| Crystal | System | Method | Remark | ε(+2/0) − E_VBM, GaN [eV] | (+2/0) charge transition level below the CBM of GaN [eV] | Trap energy ET − EV for the +2/0 transition, with respect to the a-Al2O3 valence band [eV] | Energy from the +2/0 transition level up to the amorphous Al2O3 CBM [eV] |
|---|---|---|---|---|---|---|---|
| V_O near the Al2O3/GaN(0001) interface | 4.8 Å deep in a-Al2O3 on Ga-face GaN (0001), interface 1, 3 Al neighbours | HSE06 | one site in one model; a lower structure may be missing; this method missed its lab check | 2.05 | 1.16 | 2.98 | 2.46 |